First-principles data

| Compound | Symmetry | System | Method | Remark | Result | observed |
|---|---|---|---|---|---|---|
| BPS4 | I-4 | (100) surface, 10.6 Å film | PW91 | - | E_vac − E_CBM 3.44 eV | - |
| monoclinic CoFeO4 | P2/m | - | PBE+D3(BJ) | - | net magnetization 0.50 μ_B/atom | - |
| rock-salt TaC | Fm-3m | (110) surface, 12.6 Å film | DFT-LDA | doubtful: it includes the strain energy of another functional's geometry | surface energy σ 3.92 J/m² | TaC (phase not stated): mean surface energy = 1.29 J/m² (1373 K) |
| monoclinic BiSbS3 | C2/m | atomically thin sheet, 2-layer | PBEsol+D3 | - | ionization potential 5.73 eV | - |
| hexagonal CdS(10-10) surface | - | 7.3 Å thin film | GGA-PBE | - | ionization potential 5.96 eV | CdS (P63mc): ionisation energy = 7.21 eV |
| trigonal In4Te2SeS | P3m1 | neutral S vacancy, 32-atom supercell, referenced to the pure elements | vdW-DF-cx | doubtful: it includes the strain energy of another functional's geometry | E_f 2.62 eV | - |
| monoclinic KHS(100) surface | P2_1/m | 8.4 Å thin film | GGA-PBEsol | - | surface energy σ 0.23 J/m² | - |
| ferrite (Fe) | - | (001) slab, 9.9 Å thin film | GGA-PBE | - | net magnetization 2.54 μ_B/atom | - |
| ZrP2 | Pnma | (010) surface, 7.0 Å film | RPBE | doubtful: it includes the strain energy of another functional's geometry | surface energy σ 1.25 J/m² | - |
| CuPt-type GaInP2 | - | - | HSE06@PBE | - | calculated smallest valence-to-conduction band gap at the same k-point 1.454 eV | band gap = 1.85 eV (CuPt-ordered, 298 K, ordered alloy, smallest gap observed) |
| monoclinic IrWO4 | P2_1/c | - | GGA-PBE | - | bulk modulus 242 GPa | - |
| rhombohedral ScGaN2(11-20) surface | R3m | 9.9 Å thin film | MACE-MPA-0 (machine-learned potential) | - | surface energy σ 1.20 J/m² | - |